Computed values

r²SCAN predicts that an O atom (bonded to 4 Zn; 2.83 Å from the defect) at an O vacancy holding two H (charge 0; as two H on metals; the missing O was bonded to 2 In and 2 Zn; nearest metals Zn at 1.9 Å, In at 2.4 Å, Zn at 2.6 Å, In at 2.8 Å and Zn at 3.0 Å) in amorphous indium zinc oxide with an atomic In:Zn ratio of 1:2 (remark: not checked against measurements; a learned potential made the glass; with the core hole its sign may differ) has an initial-state O 1s binding energy relative to the average for oxygen in the defect-free film of 0.13 eV and an initial-state contribution to the O 1s binding energy shift, referenced to the same atom with no defect present of -0.13 eV. r²SCAN ΔSCF on r²SCAN+rVV10 geometries gives an F atom (in F5W; bonded to W, and to La of the surface) of the adsorbed product of the step O-H* + WF6 → O-WF5* + HF on hydroxylated hexagonal La2O3(0001), with 10.0 OH per nm² (coverage 0.83 per nm²) (remark: not checked against measurements; one of several forms of this termination; the surface is metastable, as it has a lower form; the product may have lower forms) an initial-state contribution to the fluorine 1s chemical shift from fluorine bonded to tungsten in WF$_{6}$ vapour of -4.37 eV. HSE06 predicts that F at an interstitial site in zinc-blende cadmium telluride in F$\bar{4}$3m, cubic (remark: a lower state may be missing; spin-orbit coupling matters here, and is left out; this method missed its lab check) has a (+/-) charge transition level above the VBM of 0.25 eV and a (+/-) charge transition level below the CBM of 1.33 eV. r²SCAN predicts that vacancy-assisted Na migration in cubic ZrC (zirconium monocarbide) in Fm$\bar{3}$m, cubic (Zr-site substitutional–vacancy pair, vacancy also on the Zr site) (remark: not checked against measurements) has a solute–vacancy binding energy (positive = attractive) of 2.85 eV. DD-PBE0 on r²SCAN geometries gives a single interstitial Ti atom in a-LaAlO$_{3}$ (charge state q = +1, electron chemical potential at midgap, average over the cells' most stable sites) (remark: not checked against measurements; a learned potential made the glass; charge or spin leaves the guest in some cells) a solution energy relative to an isolated Ti atom of -4.69 eV. transition-state theory on HSE06-D3(BJ)//r²SCAN+rVV10 gives the reaction Zn(CH3)2(g) → ZnCH3* + CH3* (dissociative adsorption; ZnCH3 goes to the P atom and CH3 to the In atom) at two bonded surface atoms (bare In and bare P) on adsorbate-free InP(111)A in its (2×2) phase (1.80 nm² simulation cell) (remark: r2SCAN+rVV10 missed its lab check on barriers) a decadic logarithm of the rate per available site in 1/s, from the gas phase over the barrier, at 1 Torr and 700 °C of 4.2, a log10 k$_{ads}$→TS (k in s⁻¹) at 400 °C of 11.7, a log10 k$_{ads}$→TS (k in s⁻¹) at 550 °C of 11.8 and a log10 k$_{ads}$→TS (k in s⁻¹) at 700 °C of 11.8. r²SCAN on HSE06 geometries gives Zn on Si's site next to interstitial Ni in diamond cubic Si in Fd-3m (charge 0, spin 1, about C3v symmetry, nucleus: Si with 4 Si at 2.35 to 2.37 Å, 4.3 Å from the atom with the most spin, mean of 6 alike) (remark: the ground state is unsure) a Voronoi spin population of the atom of 0.024 electrons. HISS predicts that a Zn substitutional on Ti in anatase titania in I4$_{1}$/amd, tetragonal (total magnetic moment 1 μB for q = -1 and 0 μB for q = -2) (remark: one charge is never the lowest (negative U); the host also self-traps holes; such values missed their lab check) has a Franck-Condon photoionization energy for hole release from charge -1 of 3.38 eV. HSE06 gives an O vacancy with one H 2.3 Å away (charge 0; as H on metal; the missing O was bonded to 3 In; the metals nearest to the vacant site are In at 1.9 Å, In at 2.1 Å, In at 2.2 Å, In at 2.9 Å and In at 3.3 Å) in amorphous indium zinc oxide with an atomic In:Zn ratio of 5:1 (remark: not checked against measurements; a learned potential made the glass; it may ionize in a larger cell) a ΔE vs. the mean of the q+1 and q−1 charge states (state q never stable if ΔE > 0) of 1.05 eV. LC-ωPBE gives a C adatom sitting over a second-layer C, with a dangling bond and three Si back-bonds, near the SiO$_{2}$ interface on polar 4H-SiC faces (0.5 Å into the amorphous SiO2 from interface 1, the Si face, (0001), of 4H-SiC against SiO2, total charge 0, reaction: C• + HF → C-F + H) (remark: one path at one site in one model; the released atom ends up bonded, not free; an end point may not be fully relaxed; the path dips below its start; not checked against measurements) a ΔE = E$_{final}$ − E$_{initial}$ of -0.63 eV. HSE06-D3(BJ)//r²SCAN+rVV10 gives the reaction Ge2H5* + H* → GeH2* + GeH4(g) (elimination from an adsorbed fragment; the group's GeH3 leaves with the other site's H, and its Ge atom bonds to that site) at two bonded surface atoms (Ge-Ge2H5 and Ge-H) on Si(110) slab with the remaining surface sites capped by H atoms (computational cell spanning 1.25 nm^2) (remark: not checked against measurements) an energy of the separated products relative to the initial state of 1.89 eV, an energy of reaction to the adsorbed products, without desorption of 1.64 eV and a desorption energy of the gas-phase product of 0.24 eV. RPBE//r²SCAN+rVV10 predicts that the reaction Ge-H* + SiH3(NiPr2) → Ge-SiH3* + HNiPr2 (ligand exchange on a hydrogen-ended surface) on Ge(111), with one H on each top Ge atom (1.25 nm² cell) (remark: not checked against measurements; a lower path may exist) has an energy barrier from a local minimum to a saddle point, largest along the path of 0.90 eV, an apparent activation energy (TS relative to the separated reactants) of 1.28 eV, a reverse reaction barrier, largest minimum-to-saddle-point rise of 1.03 eV and an energetic span δE, max(E$_{j}$ − E$_{i}$) with state j after state i, desorption included of 1.28 eV.